In2SeS (R3m) by PBE+D3(BJ) → lowest optical phonon frequency at Γ (imaginary shown as negative) 41.16 cm⁻¹
WHf (#221), +2.4% biaxial strain in the (110) plane by PET-OMAD-S (machine-learned potential) → lowest optical phonon frequency at Γ (imaginary shown as negative) 153.8 cm⁻¹
CuPt-type In₀.₅Ga₀.₅As by DFT (PBEsol) → lowest optical phonon frequency at Γ (imaginary shown as negative) 47.09 cm⁻¹
rock salt ScS, +2% biaxial strain in the (001) plane, other dimensions held by DFT (PBEsol) → lowest optical phonon frequency at Γ (imaginary shown as negative) 285.7 cm⁻¹
SnO (#31), +1% uniaxial strain along [001] by PET-OMat-S+D3(BJ) (machine-learned potential) → lowest optical phonon frequency at Γ (imaginary shown as negative) 97.30 cm⁻¹
AgLi2F3 (I4/mmm) by PET-MAD-S 1.6 (machine-learned potential) → lowest optical phonon frequency at Γ (imaginary shown as negative) -199.8 cm⁻¹
ordered Mg₀.₅Cd₀.₅S₀.₇₅Se₀.₂₅ (#65), -2% biaxial strain in the (010) plane by PET-OMAD-S (machine-learned potential) → lowest optical phonon frequency at Γ (imaginary shown as negative) 62.85 cm⁻¹
BaSi₂ (#164), on the lattice of CaSi2 by MACE-MPA-0 (machine-learned potential) → lowest optical phonon frequency at Γ (imaginary shown as negative) 185.4 cm⁻¹
GaY3N4 (P-43m) by PET-OMat-S (machine-learned potential) → lowest optical phonon frequency at Γ (imaginary shown as negative) 141.8 cm⁻¹
In₂CuAg (#25) by MACE-MPA-0 (machine-learned potential) → lowest optical phonon frequency at Γ (imaginary shown as negative) 37.05 cm⁻¹
WTaN₂ (#25), +1% biaxial strain in the (010) plane, other dimensions held by DFT (PBEsol) → lowest optical phonon frequency at Γ (imaginary shown as negative) 131.7 cm⁻¹
HfZrVN3 (P-3m1) by MACE-MPA-0 (machine-learned potential) → lowest optical phonon frequency at Γ (imaginary shown as negative) 73.39 cm⁻¹
SnSi₅Ge₆ (#115) by PET-OMAD-S (machine-learned potential) → lowest optical phonon frequency at Γ (imaginary shown as negative) 43.59 cm⁻¹
Ge₅Si₇ (#25) by PET-OMAD-S (machine-learned potential) → lowest optical phonon frequency at Γ (imaginary shown as negative) 64.83 cm⁻¹
double perovskite MoZnBa₂O₆, at 8 GPa by DFT (PBE) (remark: doubtful) → lowest optical phonon frequency at Γ (imaginary shown as negative) 125.4 cm⁻¹
Sn₂Zn₂GeO₈ (#12) by MACE-MPA-0 (machine-learned potential) → lowest optical phonon frequency at Γ (imaginary shown as negative) 84.43 cm⁻¹
Bi₂O₂Se (#139) by MACE-MPA-0+D3(BJ) (machine-learned potential) → lowest optical phonon frequency at Γ (imaginary shown as negative) 54.91 cm⁻¹
tetradymite-type Sb₂SeTe₂, +1% biaxial strain in the (0001) plane by MACE-MPA-0+D3(BJ) (machine-learned potential) → lowest optical phonon frequency at Γ (imaginary shown as negative) 53.66 cm⁻¹
Tl₂BC₂ (#139) by PET-MAD-S 1.6 (machine-learned potential) → lowest optical phonon frequency at Γ (imaginary shown as negative) 44.01 cm⁻¹
AlSc₂N₃ (#164), -0.8% uniaxial strain along [0001] by DFT (PBEsol) → lowest optical phonon frequency at Γ (imaginary shown as negative) 190.0 cm⁻¹
BiHgAgS₃ (#9) by PET-OMAD-S (machine-learned potential) → lowest optical phonon frequency at Γ (imaginary shown as negative) 33.42 cm⁻¹
wurtzite AlAs by PBE+D3 → lowest optical phonon frequency at Γ (imaginary shown as negative) 70.20 cm⁻¹
ordered Ge₀.₂₅Si₀.₇₅ (#11), at 4.5 GPa by WC → lowest optical phonon frequency at Γ (imaginary shown as negative) -27.77 cm⁻¹
Bi₃Y₄Sb (#221), +3% shear strain between [110] and [001] by r2SCAN meta-GGA → lowest optical phonon frequency at Γ (imaginary shown as negative) 52.06 cm⁻¹
IrVSi (#216) by DFT-LDA → lowest optical phonon frequency at Γ (imaginary shown as negative) 260.7 cm⁻¹
WHfN (#8) by PET-MAD-S 1.6 (machine-learned potential) → lowest optical phonon frequency at Γ (imaginary shown as negative) 87.66 cm⁻¹
WS₂, nanosheet by SevenNet-0 (machine-learned potential) → lowest optical phonon frequency at Γ (imaginary shown as negative) 210.5 cm⁻¹
HgTe (#181) by DFT (PBEsol) → lowest optical phonon frequency at Γ (imaginary shown as negative) -30.25 cm⁻¹
body-centered tetragonal ZnO by vdW-DF2 → lowest optical phonon frequency at Γ (imaginary shown as negative) 51.77 cm⁻¹
CaSn₂AsBi (#156) by PET-OMAD-S (machine-learned potential) → lowest optical phonon frequency at Γ (imaginary shown as negative) 48.00 cm⁻¹
PbZnTe2 (P-4m2), on the lattice of HgZnTe2 by DFT (PBEsol) → lowest optical phonon frequency at Γ (imaginary shown as negative) -38.67 cm⁻¹
Mg2Sb3AsO12 (Cmm2) by DFT (PBEsol) → lowest optical phonon frequency at Γ (imaginary shown as negative) 107.6 cm⁻¹